DFT results

Task: estimate the DFT-HSE06 result for UPtSn (P-62m).
Answer: near-Fermi-level density of states (DOS, window half-width ≈ 0.2 eV) 0.380 states/eV per atom, spin polarisation in the vicinity of the Fermi level 62.99 % and highest spin moment of any atom 2.622 μB

Task: estimate the DFT (LDA) result for PbGeBr4 (P2/m).
Answer: lowest Γ-point phonon frequency excluding acoustic modes (imaginary reported as negative) 39.84 cm-1

Q: What does DFT-r2SCAN give for AgCu$_5$ (No. 164)?
A: The lattice parameter a is 2.632 Å, the cell length c is 12.60 Å, the mass density is 9.354 g/cm³ and the mean nearest-neighbor separation is 2.533 Å.

Task: estimate the SevenNet-0 (machine-learned potential) result for CdGe2ZnO4 (Cmmm) (remark: without LO-TO splitting).
Answer: highest-frequency Γ mode without LO–TO splitting 501 cm-1

Task: estimate the rev-vdW-DF2 result for Mo$_2$VReTe$_8$ (No. 44) (+2% biaxial strain parallel to (010), zero out-of-plane strain) (remark: doubtful: the gap is so narrow that the bands may be inverted).
Answer: effective mass of electrons 1.32 m_0

Task: estimate the MS0 result for MgZr$_2$N (No. 12) (remark: doubtful).
Answer: volume per atom 18 Å³ per atom

Q: What does PBEsol+D3(BJ) give for Cs$_2$ZnSi (No. 63) (-1% (001) biaxial strain)?
A: The theoretical band gap is 0.5 eV.

Q: What does DFT-r2SCAN give for SiC (P3m1)?
A: The elastic stiffness coefficient c$_{33}$ is 549.5 GPa, the elastic stiffness coefficient c$_{44}$ is 134.6 GPa, the ν$_{VRH}$ is 0.172, the aggregate compressional wave velocity V$_P$ is 12.10 km s⁻¹, the aggregate shear-wave velocity V$_S$ is 7.618 km s⁻¹ and the Θ$_D$ (elastic) is 1134 K.
In experiments on SiC (3C, F-43m), the Debye temperature is 1200 K. In experiments on SiC (P63mc), the longitudinal speed of sound is 12.13 km/s (ceramic, pressureless sintered Enhanced Hexoloy, residual porosity, density 3.156 g/cm3, ultrasonic). In experiments on SiC (phase not stated), the Poisson's ratio is 0.16 (engineering ceramic) and the transverse speed of sound is 7485 m/s (ceramic).

Task: estimate the DFT-PBEsol result for MgMoSe4 (P2/c).
Answer: formation energy -0.4 eV atom⁻¹

Q: What does DFT-PBEsol give for Ag$_2$PtF$_6$ (No. 164) (in the K$_2$PtF$_6$ lattice)?
A: The lowest Γ-point phonon frequency excluding acoustic modes (imaginary reported as negative) is -116.2 cm-1, the ε$_∞$ (isotropic average) is 3.218, the n$_∞$ (orientational average) is 1.794 and the Δn (n$_e$ − n$_o$) is -0.151.

Q: What does HISS give for MnFe$_3$B$_4$ (No. 25)?
A: The theoretical band gap is 0.0 eV.

Q: What does r²SCAN-L give for CdNi$_4$Ga$_3$ (No. 166) (remark: doubtful: it includes the strain energy of another functional's geometry)?
A: The formation energy is -0.2 eV atom⁻¹.

Q: What does EV93 give for SrCaTiO$_4$ (No. 63)?
A: The ε$_∞$ (isotropic average) is 4.850 and the n$_∞$ (orientational average) is 2.202.

Task: estimate the rMS-RPBEl result for BaPtSi3 (I4mm) (-4.5% biaxial strain in the (001) plane).
Answer: theoretical band gap 0.0 eV
In experiments on unstrained BaPtSi3 (BaNiSn3 type, I4mm), the band gap is 0 eV (a metal, no gap).

Q: What does DFT-HSE06 give for Cs$_2$Zn$_2$SbP (No. 187)?
A: The theoretical band gap is 0.4 eV.

Q: What does HSE06+D3 give for RuO$_4$ (ruthenium tetroxide) (No. 15) (+2% biaxial strain parallel to (001), zero out-of-plane strain)?
A: The theoretical lowest direct band-gap energy E$_{dir}$ is 3.965 eV, the energy difference ΔE with respect to the unstrained lattice is 0.101 meV atom⁻¹ and the half-trace of the in-plane stress tensor (compression negative) is 0.408 GPa.